DFT results

## the Ti adatom on Si/Ti-terminated FeB-type TiSi(110), ideal cut
RPBE results
remark: not checked against measurements; uses lower magnetic states in which it wasn't relaxed; another, rearranged cut of this plane is lower; this ideal face wouldn't be stable in equilibrium
effective formation energy with chemical potentials set by the stoichiometric bulk crystal at 300 °C: 0.91 eV

## Al3Ti [No. 139], Al monovacancy, TiAl3 prototype, Pearson symbol tI8
DFT (PBEsol) results
remark: the same calculation in r2SCAN missed its lab check on diffusion in compounds
effective defect formation energy in the stoichiometric compound at 300 °C: 2.37 eV

## ScSi [Cmcm], Sc vacancy
r2SCAN meta-GGA results
remark: this method missed its lab check on diffusion in compounds
effective defect formation energy in the stoichiometric compound at 300 °C: 2.12 eV

## single Al vacancy on Al3Nb(110) (D0_22 phase, Al termination), unreconstructed surface, lowest-energy termination
DFT (PBEsol) results
remark: not checked against measurements
effective formation energy with chemical potentials set by the stoichiometric bulk crystal at 300 °C: 1.35 eV

## RhSi [No. 62], Rh monovacancy
DFT (PBEsol) results
remark: the same calculation in r2SCAN missed its lab check on diffusion in compounds
effective defect formation energy in the stoichiometric compound at 300 °C: 2.22 eV

## Al vacancy on the Al termination of C2/m-phase Al8Mo3(001), ideally cleaved surface, lowest-energy termination, cell angle β = 101°
RPBE results
remark: not checked against measurements; uses lower magnetic states in which it wasn't relaxed
effective formation energy with chemical potentials set by the stoichiometric bulk crystal at 300 °C: 0.32 eV

## the Al adatom on Al-terminated CsCl-type RuAl(210), ideal cut, lowest-energy termination
DFT (PBEsol) results
remark: not checked against measurements; uses lower magnetic states in which it wasn't relaxed
effective formation energy with chemical potentials set by the stoichiometric bulk crystal at 300 °C: 0.29 eV

## Pt vacancy on Si-terminated I4/mmm Pt2Si(001), unreconstructed surface, lowest-energy termination
r2SCAN meta-GGA results
remark: not checked against measurements; this ideal face wouldn't be stable in equilibrium
effective formation energy with chemical potentials set by the stoichiometric bulk crystal at 300 °C: 1.02 eV

## Pt2Al3 [P-3m1], Al vacancy
DFT (PBEsol) results
remark: the same calculation in r2SCAN missed its lab check on diffusion in compounds
effective defect formation energy in the stoichiometric compound at 300 °C: 1.83 eV

## Al adatom on Zr4Al3(10-10) (P6/mmm, Zr termination), unreconstructed surface, lowest-energy termination
DFT (PBEsol) results
remark: not checked against measurements
effective formation energy with chemical potentials set by the stoichiometric bulk crystal at 300 °C: 0.70 eV

## Al2Ti [No. 65], complex of one Ti atom on an Al site and one Al vacancy, cell chosen so that a < b
r2SCAN meta-GGA results
remark: this method missed its lab check on diffusion in compounds; uses lower magnetic states in which it wasn't relaxed
effective defect formation energy in the stoichiometric compound at 300 °C: 2.82 eV

## extra Al atom adsorbed on the terminating Al layer of CsCl-type RhAl(111), unreconstructed surface, lowest-energy termination
r2SCAN meta-GGA results
remark: not checked against measurements; this ideal face wouldn't be stable in equilibrium
effective formation energy with chemical potentials set by the stoichiometric bulk crystal at 300 °C: -0.01 eV